Calculations on a free-standing 2D crystal of CdPbBr₄ with WC yield an IP of 6.69 eV.
Calculations on a sheet of PtZrTiS6 with PBE yield an IP of 6.16 eV.
Calculations on a free-standing 2D crystal of BiSbSe₃ with PBE+D3 yield an IP of 5.52 eV.
Calculations on a free-standing 2D crystal of GeSe₂ (lattice fixed to that of HfSe₂) with r²SCAN yield an IP of 6.38 eV.
Calculations on a free-standing 2D crystal of MoS₂ (uniaxially strained by +2% along a shortest lattice vector, transverse dimensions unchanged) with PBE yield an IP of 5.87 eV.
With PBE, we obtain for a sheet of ZrSSe an IP of 5.68 eV.
Calculations on a free-standing 2D crystal of GeO with HSE06 yield an IP of 6.16 eV.
Calculations on a free-standing 2D crystal of PbI₂ (-1% in-plane biaxial strain) with PBE yield an IP of 6.41 eV.
Calculations on a free-standing 2D crystal of Bi₂MnTe₄ with PBEsol yield an IP of 4.66 eV.
Calculations on a free-standing 2D crystal of Sb₂Se₂Te (+1.5% in-plane biaxial strain) with PBE (remark: doubtful) yield an IP of 5.10 eV.
With r²SCAN, we obtain for a free-standing 2D crystal of SnMgS₂ (remark: doubtful) an IP of 6.32 eV.
Calculations on a free-standing 2D crystal of Mo₃S₄Se₂ with PBE (remark: doubtful) yield an IP of 5.43 eV.
With r²SCAN, we obtain for a free-standing 2D crystal of Bi₂SnSe₂Te₂ (remark: doubtful) an IP of 4.77 eV.
With PW91, we obtain for a free-standing 2D crystal of Sn₃SrO₄ (remark: doubtful) an IP of 3.23 eV.
Calculations on a free-standing 2D crystal of Ga₂In₂Se₃Te (+0.75% in-plane biaxial strain) with PBE (remark: doubtful) yield an IP of 5.30 eV.
Calculations on a free-standing 2D crystal of InBCO with LDA (remark: doubtful) yield an IP of 7.53 eV.
With LDA, we obtain for a sheet of InTe an IP of 5.66 eV.
With LAK, we obtain for a sheet of HSnPS3 an IP of 5.97 eV.
Calculations on a free-standing 2D crystal of Cd₂SSe with PBE (remark: doubtful) yield an IP of 5.08 eV.
Calculations on a free-standing 2D crystal of GaInTe₂ with PBE (remark: doubtful) yield an IP of 5.36 eV.
With PBE, we obtain for a sheet of GeS an IP of 5.05 eV.
With rSCAN, we obtain for a free-standing 2D crystal of ZnCdI₄ an IP of 6.58 eV.
Calculations on a sheet of PbGeO2 with PBE yield an IP of 4.60 eV.
Calculations on a free-standing 2D crystal of GaSe with HSE06 yield an IP of 6.35 eV.